Simulation summary

| Crystal | Symmetry | Method | Static relative permittivity | observed |
|---|---|---|---|---|
| calcium magnesium fluoride CaMg3F8 | Pm-3m | PBEsol | 10.5 | - |
| yttrium monoaluminate | R-3c | PBEsol | 56.5 | YAlO3 (Pnma): static permittivity = 15.7 (at 10 GHz) |
| aluminum indium gallium oxide AlInGa2O6 | R3 | PBE | 14.8 | - |
| HfSnGe2O8 | C222 | PBE | 14.4 | - |